First-principles data

When bis(tert-butylimido)bis(dimethylamido)molybdenum adsorbed on a full inhibitor layer of acetylacetone (enol) (bound by Hacac + NH2* → C5H7O2* + NH3; 3.4 per nm²) on amorphous Si₃N₄ with surface densities of 4.3 NH₂ and 4.3 NH per nm² (1.16 nm² cell) is calculated with HSE06-D3(BJ)//r2SCAN+rVV10 (remark: not checked against measurements; crowded by its periodic images; one patch of a glass that a learned potential made; the slab has a lower form), the adsorption energy of the intact molecule, negative when bound is -0.89 eV.
When tetrakis(dimethylamido)molybdenum adsorbed on amorphous SiO₂ film surface with an areal OH density of 4.1/nm² (1.45 nm² cell) is calculated with r2SCAN+rVV10 (remark: not checked against measurements; one patch of a glass that a learned potential made; the slab has a lower form), the adsorption energy of the intact molecule, negative when bound is -1.38 eV.
We ran r2SCAN+rVV10 on HfCl4 adsorbed on a full inhibitor layer of pivalic acid (bound by tBuCOOH → C5H9O2* + ½ H2; 3.8 per nm²) on bare Ru(0001) slab (1.57 nm² cell) (remark: not checked against measurements) and found that its adsorption energy of the intact molecule, negative when bound is -0.58 eV.
When HfI4 adsorbed on a full inhibitor layer of pyridine (bound by pyridine → C5H4N* + ½ H2; 4.7 per nm²), less one molecule per cell, on bare W(110) slab (1.48 nm² cell) is calculated with rev-vdW-DF2//r2SCAN+rVV10 (remark: not checked against measurements; it binds more strongly between the inhibitors), the adsorption energy of the intact molecule, negative when bound is -0.93 eV.
When pinacolborane adsorbed on amorphous Al₂O₃ film surface with an areal OH density of 7.2/nm² (1.11 nm² cell) is calculated with ωB97M-V//r2SCAN+rVV10 (remark: not checked against measurements; includes a surface proton's move; one patch of a glass that a learned potential made; the slab has a lower form), the adsorption energy of the intact molecule, negative when bound is -1.36 eV.